[r2SCAN ΔSCF on r2SCAN+rVV10 geometries] α-cristobalite SiO2(101) with 2.4 OSiMe3 and 2.4 OH per nm², Cl atom (bonded to Mo; one of 3 alike) of intact adsorbed MoCl5, coverage 0.61 per nm² (remark: its lab check passed, but had no case like this; one of several forms of this termination; less sure, as electrons probably drifted into a level that the hole pulls down): Cl 2p3/2 binding energy (referenced to the vacuum level of the adsorbate-free surface, calibrated to one measured line) = 204.28 eV
[r2SCAN ΔSCF on r2SCAN+rVV10 geometries] fluorinated m-HfO2(-111) at a coverage of 18.3 F atoms nm⁻², Cl atom (bonded to Al; one of 2 alike) of intact adsorbed AlCl3, 0.76 nm⁻² coverage (remark: its lab check passed, but had no case like this; the surface is metastable, as it has a lower form; a bond of the surface opens): Cl 2p3/2 binding energy (referenced to the vacuum level of the adsorbate-free surface, calibrated to one measured line) = 205.72 eV
[r2SCAN ΔSCF on r2SCAN+rVV10 geometries] pristine Pt(111), Cl atom (bonded to Mo, and to Pt of the surface; Cl-Mo 2.73 Å, Cl-surface Pt 2.34 Å) of intact adsorbed MoO2Cl2, 0.94 nm⁻² coverage (remark: its lab check passed, but had no case like this; partly dissociated, with a bond stretched by over 18%): Cl 2p3/2 binding energy (referenced to the Fermi level, calibrated to one measured line) = 197.43 eV
[PBEsol ΔSCF on r2SCAN+rVV10 geometries] bare, unpassivated (0001) surface of the α polymorph of Al2O3, Cl atom (bonded to Sn; one of 2 alike) of intact adsorbed SnCl4, 0.73 nm⁻² coverage (remark: its lab check passed, but had no case like this; partly dissociated, with a bond stretched by over 18%; at best metastable, as a reacted form is lower): Cl 2p3/2 binding energy (referenced to the vacuum level of the adsorbate-free surface, calibrated to one measured line) = 203.13 eV
[PBEsol ΔSCF on r2SCAN+rVV10 geometries] bare Si(111), with adatoms and rest atoms (2×2), Cl atom (in BCl2; bonded to B; one of 2 alike) of reacted BCl3 (split into BCl2 (on Si) and Cl (on Si)), coverage 0.65 per nm² (remark: its lab check passed, but had no case like this; the real surface's full reconstruction is left out; other products may be lower; less sure, as electrons probably drifted into a level that the hole pulls down): Cl 2p3/2 binding energy (referenced to the vacuum level of the adsorbate-free surface, calibrated to one measured line) = 204.58 eV
[r2SCAN ΔSCF on r2SCAN+rVV10 geometries] pristine Cu(111), Cl atom (bonded to 3 Cu of the surface) of the adsorbed product of the step BCl3 → BCl2* + Cl*, 1.14 nm⁻² coverage (remark: its lab check passed, but had no case like this; the product may have lower forms): Cl 2p3/2 binding energy (referenced to the Fermi level, calibrated to one measured line) = 198.36 eV
[PBEsol ΔSCF on r2SCAN+rVV10 geometries] clean TiN(100) surface, Cl atom (in Cl3Zr; bonded to Zr, and to Ti of the surface; one of 3 alike) of the adsorbed product of the step ZrCl4 → ZrCl3* + Cl*, 0.86 nm⁻² coverage (remark: its lab check passed, but had no case like this; the product may have lower forms): Cl 2p3/2 binding energy (referenced to the Fermi level, calibrated to one measured line) = 199.52 eV
[PBEsol ΔSCF on r2SCAN+rVV10 geometries] pristine W(110), Cl atom (in Cl2Nb; bonded to Nb, and to W of the surface; one of 2 alike) of reacted NbCl5 (split into Cl2Nb (on W) and 3 × Cl (on W)), 0.88 nm⁻² coverage (remark: its lab check passed, but had no case like this; other products may be lower): Cl 2p3/2 binding energy (referenced to the Fermi level, calibrated to one measured line) = 199.15 eV
[HSE06 ΔSCF on r2SCAN+rVV10 geometries] MgO(111) after surface hydroxylation, with 13.1 OH/nm² in bridging positions, Cl atom (bonded to Si; accepting 2 H bonds from O; Cl-Si 2.25 Å) of intact adsorbed SiH2Cl2, 1.09 nm⁻² coverage (remark: its lab check passed, but had no case like this; at best metastable, as a reacted form is lower; a bond of the surface opens): Cl 2p3/2 binding energy (referenced to the vacuum level of the adsorbate-free surface, calibrated to one measured line) = 201.49 eV